First-principles data

* ZrTaCu2Ge4 in P4mm: r2SCAN density of states at the Fermi energy including spin-orbit interaction 0.18 per eV per atom
* Zr6Mn2Pt in Immm: r2SCAN density of states at the Fermi energy including spin-orbit interaction 0.92 per eV per atom, cohesive energy E_c including the spin-orbit interaction 5.24 eV per atom
* Ni5Ir in Cmmm: r2SCAN density of states at the Fermi energy including spin-orbit interaction 1.15 per eV per atom, cohesive energy E_c including the spin-orbit interaction 4.86 eV per atom
* IrV3Te8 in C2/m: r2SCAN+rVV10 density of states at the Fermi energy including spin-orbit interaction 0.37 per eV per atom
* VW4Cr in P4/mmm: r2SCAN density of states at the Fermi energy including spin-orbit interaction 0.43 per eV per atom, cohesive energy E_c including the spin-orbit interaction 6.40 eV per atom
* YPt2Sn2 in P4/nmm: r2SCAN density of states at the Fermi energy including spin-orbit interaction 0.48 per eV per atom
* BiSbPo3 in R3m: r2SCAN+rVV10 density of states at the Fermi energy including spin-orbit interaction 0.05 per eV per atom
* PdPtZnAl in F-43m: r2SCAN density of states at the Fermi energy including spin-orbit interaction 0.36 per eV per atom